Formula & Symmetry & Case & Method & Remark & Substitution energy [eV] \\
\hline
CrB-type ZrSi & - & Co-on-Si substitution, 1/12 substitution & r2SCAN & - & 1.36 \\
Sn$_{2}$Ge$_{3}$STe$_{4}$ & Cm & Li-on-Ge substitution (6-fold site), 1/9 substitution & PBEsol & - & -1.62 \\
Ge$_{3}$Bi$_{2}$Te$_{6}$ & Cm & I-on-Te substitution (site 4 of 6), 1/18 substitution & SG4 & doubtful: it includes the strain energy of another functional's geometry & 0.18 \\
BaTiV$_{2}$O$_{8}$ & P$\bar{3}$m1 & Br-on-O substitution (1-fold site), 1/24 substitution & PBEsol & doubtful: the cell isn't fully relaxed & 1.95 \\
WMo$_{2}$CrN$_{4}$ & P$\bar{6}$m2 & O-on-N substitution (next to 3 Mo and 3 W), 1/16 substitution & r2SCAN+rVV10 & - & -0.39 \\
MgAg$_{6}$Al & P4/mmm & Cd-on-Al substitution, 1/4 substitution & HSE06 & - & -0.02 \\
tetragonal Pt$_{3}$Al & P4/mbm & Rh-on-Al substitution, 1/8 substitution & BLYP & doubtful: it includes the strain energy of another functional's geometry & 4.56 \\
SnSi5C6 & Cm & In substituting for Si (site 2 of 5), 1 in 15 & MACE-MPA-0 (machine-learned potential) & - & 2.10 \\
Ti$_{3}$As & I$\bar{4}$ & Nb-on-Ti substitution (next to 2 As and 10 Ti), 1/24 substitution & PBEsol & - & 0.11 \\
SiC2N4 & Pn-3m & Au substituting for Si, 1 in 8 & r2SCAN+D3(BJ)-ATM & - & 10.73 \\
orthorhombic MgSiN$_{2}$ & - & B-on-Si substitution, 1/8 substitution & PBEsol & - & 3.60 \\
Mg2PdZn5 & I4/mmm & Cu substituting for Mg, 1 in 8 & r2SCAN & doubtful: the k-mesh, or the interpolation on it, may be too coarse & 0.09 \\
chalcopyrite-type ZnGeP$_{2}$ & - & Be-on-Ge substitution, 1/10 substitution & r2SCAN+rVV10 & - & 1.10 \\
BaMg$_{2}$Si$_{2}$ & I4/mmm & Y-on-Ba substitution, 1/5 substitution & r2SCAN+SOC & - & 0.65 \\
V$_{2}$WMoSi$_{8}$ & P2/m & Nb-on-vanadium substitution (site 2 of 2), 1/4 substitution & TM & doubtful: it includes the strain energy of another functional's geometry & 0.07 \\
Ti$_{3}$TaC & C2/m & P-on-C substitution, 1/6 substitution & HSE06 & - & 0.46 \\
Pt$_{12}$InSn$_{3}$ & P4/mmm & Pd-on-Pt substitution (site 1 of 5), 1/24 substitution & BEEF-vdW & doubtful: it includes the strain energy of another functional's geometry & -0.11 \\
Sr$_{2}$Pt$_{3}$AuGa$_{4}$ & C222 & Ge-on-Ga substitution (site 1 of 3), 1/12 substitution & r2SCAN & - & 0.22 \\
TiIrCoAl & F-43m & Cu substituting for Ir, 1 in 8 & PET-OMat-S (machine-learned potential) & - & 1.71 \\
BaBOF$_{3}$ & P2$_{1}$/c & Cl-on-F substitution (site 1 of 3), 1/24 substitution & PBEsol & - & 2.95 \\
CaMgSn & P4/nmm & Bi-on-Sn substitution, 1/8 substitution & PET-OMat-S (machine-learned potential) & - & 0.07 \\
Ti$_{2}$Ga & I4/mmm & Al-on-Ga substitution, 1/9 substitution & HSE06 & - & 0.27 \\
Hf$_{5}$GaSb$_{3}$ & P6$_{3}$/mcm & Sn-on-Sb substitution, 1/12 substitution & PBEsol & - & 0.04 \\
Sr$_{3}$CaHf$_{4}$O$_{12}$ & Pm & Lu-on-Hf substitution (site 2 of 2), 1/8 substitution & HSE06 & doubtful: it includes the strain energy of another functional's geometry & 4.09 \\